Calculated properties

Task: estimate the r2SCAN+rVV10 result for the reaction Si-Si + H2O → Si-OH + H-Si of one molecule with one Si-Si bond in hydrogenated amorphous silicon carbide (SiC:H) with 42% H (modelled as Si40C44H60) (at one 2.4 Å bond picked as typical, with the attacked Si bonded to 1 H, 1 C and 2 Si, and the leaving Si to 3 C and 1 Si at angles of 89°, 111° and 119° to the bond, with the molecule beside it, before it reacts) (remark: the glass is a bond-switching model).
Answer: distance from the attacked Si to the leaving Si 2.40 Å, distance from the attacked Si to the molecule's O 4.49 Å, distance from the molecule's O to the transferred H 0.97 Å and distance from the leaving Si to the transferred H 4.66 Å

Task: estimate the r2SCAN+rVV10 result for the reaction Si-Si + NH3 → Si-NH2 + H-Si of one molecule with one Si-Si bond in hydrogenated amorphous silicon (a-Si:H) containing 10% hydrogen (H12Si108 supercell) (at one 2.48 Å bond picked for a low transition state, with the attacked Si bonded to 1 H and 3 Si, and the leaving Si to 4 Si at angles of 101°, 118° and 126° to the bond, at the transition state) (remark: a learned potential made the glass; the highest of 2 saddles).
Answer: distance from the attacked Si to the leaving Si 2.93 Å, distance from the attacked Si to the molecule's N 1.98 Å, distance from the molecule's N to the transferred H 1.03 Å and distance from the leaving Si to the transferred H 2.94 Å